Computed values

formula & space group & functional & remark & result \\
\hline
HfS3SeSn & Cm, #8 & r²SCAN+D3(BJ) & - & formation energy -1.2 eV atom⁻¹ \\
P3Ta2 & P-6m2, #187 & HSE12s & without LO-TO splitting & ω_max(Γ) 561 cm-1 \\
GeNZr2 & P63/mmc, #194 & MS-PBEl & - & DOS near EF (about ±0.2 eV) 0.396 states/eV per atom \\
IrPSe & P213 & HSEsol+SOC & - & effective mass of electrons 0.52 m₀ \\